Calculated properties

LAK + Landauer transport run on Cl at the Σ5 symmetric tilt GB in bcc W with boundary plane (310) and tilt axis [001], solute in place of W, solute density per area 6.3 nm⁻² (remark: the same calculation in r2SCAN missed its lab check on pure metals' clean boundaries; the solute changed the boundary's structure; may not be converged) finished: solute-induced increase in specific grain boundary resistance = 1.48 fΩ m², ASR (area-specific resistance) = 2.77 fΩ m², ⟨R⟩, average electron reflection probability = 67.9 %, area-normalized Landauer conductance = 0.2454 ×10¹⁵ S/m²
DFT-PBEsol run on bare Mo(110) surface, band of the antisymmetric Mo-C stretch of C bonded to three Mo, O and W (the highest in wavenumber of 3 such; one mode per cell) at the reacting site after the step W(CO)6 → W(CO)5* + CO*, 1.1 nm² surface cell (remark: the product may have lower forms) finished: average bond length for the stretching mode = 2.155 Å
r2SCAN ΔSCF on r2SCAN+rVV10 geometries run on SiO₂(101) (α-cristobalite, single SiOH: 4.9 nm⁻²), N atom (in CH5GaN; bonded to 2 H and Ga; accepting an H bond from O) of the adsorbed product of the step O-GaMe2* + NH3 → O-GaMe(NH2)* + CH4 (earlier: GaMe3 binds at O-H and loses Me as CH4), adsorbed at a surface density of 0.61 × 10¹⁴ per cm² (remark: its lab check passed, but had no case like this; the product may have lower forms) finished: BE(N 1s) relative to E_vac of the surface prior to adsorption (single-line experimental calibration) = 404.46 eV
DFT (r2SCAN) run on amorphous indium zinc oxide with an atomic In:Zn ratio of 2:1, O atom (bonded to 4 In; 3.80 Å from the defect) at interstitial H (charge +1; as a hydroxyl; nearest metals In at 2.6 Å, In at 2.6 Å, In at 2.9 Å, In at 3.4 Å and In at 3.5 Å) (remark: not checked against measurements; a learned potential made the glass; without the cell's charged background, about 0.2 eV higher per unit of positive charge; with the core hole its sign may differ) finished: O 1s binding energy shift in the initial-state approximation, relative to the O mean in the pristine film = 0.36 eV, O 1s binding energy shift in the initial-state approximation, relative to the same atom without the defect = 0.06 eV
LAK ΔSCF on r2SCAN geometries run on amorphous indium gallium oxide with an atomic In:Ga ratio of 2:1, Ga atom (neighbours O at 1.87, 1.90, 1.93 and 2.06 Å; H at 1.75 Å; nearest metal In at 3.17 Å; 1.75 Å from the defect) at an O vacancy holding two H (charge +2; as one H on metal and a hydroxyl; the missing O was bonded to 1 In and 2 Ga; nearest metals Ga at 1.8 Å, Ga at 2.0 Å, In at 2.6 Å, In at 3.3 Å and In at 3.3 Å) (remark: not checked against measurements; a learned potential made the glass; includes a lasting rearrangement of the glass; without the cell's charged background, about 0.2 eV higher per unit of positive charge) finished: Ga 2p core-level shift (CLS) from the mean Ga binding energy in the pristine film = 0.01 eV
LAK on r2SCAN geometries run on diamond (Fd-3m) with B_C defects at a concentration of 5.5×10²¹ cm⁻³ (site fraction 3.12%), neutral dopants arranged periodically, fixed undoped r2SCAN cell, without spin-orbit interaction (remark: not checked against measurements) finished: band velocity at the Fermi surface normalized to the undoped band's (corrected for the dopant array's band folding) = 0.97, Bloch spectral weight of the unfolded band at the Fermi level EF = 84 %, B contribution to the band at the Fermi level = 8.5 %, band weight on replaced host atom (undoped, at FS) = 3.1 %
HSE06-D3(BJ)//r2SCAN+rVV10 run on H-terminated Si(100)-(2×1) with one H per dimer atom, reaction Si-H* + Y(MeCp)3 → Si-Y(MeCp)2* + MeCpH (ligand exchange on a hydrogen-ended surface), cell area 1.18 nm² (remark: not checked against measurements) finished: pre-reaction adsorption energy (negative = energetically favorable) = -0.79 eV, ΔE_rxn (separated reactants → separated products) = 0.58 eV, reaction energy ΔE at the best site sampled, with reactants and products at infinite separation = 0.16 eV, relative energy of the adsorbed product state before desorption (separated reactants = 0) = 0.20 eV, volatile by-product desorption energy = 0.37 eV
r2SCAN+rVV10//rev-vdW-DF2 run on loss of the CH₃N(CH₃)CH₂CHN(CH₃)CH₃ ligand from Ni(CH₃N(CH₃)CH₂CHN(CH₃)CH₃)* to give Ni* + CH₃N(CH₃)CH₂CHN(CH₃)CH₃* on the Al termination of NiAl(100) (remark: the same calculation in rev-vdW-DF2 missed its lab check) finished: reaction barrier measured from the adsorbed reactant = 1.37 eV
RPBE//r2SCAN+rVV10 run on initially bare Rh(111), after adsorbing 5.4 Cl per nm², reaction 1/2 Cl2(g) → Cl(surface), 0.75 nm² cell (remark: r2SCAN+rVV10 missed its lab check; r2SCAN+rVV10's magnetism here may be an artefact) finished: coverage-averaged reaction energy, 0 → this coverage = -1.55 eV, average reaction energy from 4.0 per nm² to this coverage = -1.36 eV
RPBE run on migration of Ti along a Σ3 [1-10](111) symmetric tilt grain boundary in fcc-Ir (remark: the same calculation in r2SCAN missed its lab check) finished: activation energy for migration of the Ti–vacancy pair on Ir sites along [1-10] = 2.37 eV, activation energy for migration of the Ti–vacancy pair on Ir sites along [11-2] = 2.37 eV
DFT-PBEsol run on NH₂/NH-terminated amorphous Si₃N₄ (4.3 NH₂/nm², 4.3 NH/nm²), band of the rock of CH3 bonded to Si (the highest in wavenumber of 4 such; 3 modes per cell) at the reacting site after the step N-H* + SiMe3(NMe2) → N-SiMe3* + HNMe2, 1.2 nm² surface cell (remark: not checked against measurements; one small patch, and a learned potential made the glass; the product may have lower forms) finished: absolute IR intensity A per cell (E-field perpendicular to the surface) = 94 km/mol
HSE06 on r2SCAN geometries run on a-In–Ga–Zn–O with cation ratio In:Ga:Zn = 5:1:6, O atom (bonded to 4 Zn; 3.32 Å from the defect) at an O vacancy (charge 0; the missing O was bonded to 1 In and 3 Zn; nearest metals In at 1.8 Å, Zn at 1.9 Å, Zn at 2.1 Å, Zn at 2.7 Å and Zn at 3.7 Å) (remark: such values missed their lab check; a learned potential made the glass) finished: ¹⁷O quadrupolar coupling constant C_Q = 2.82 MHz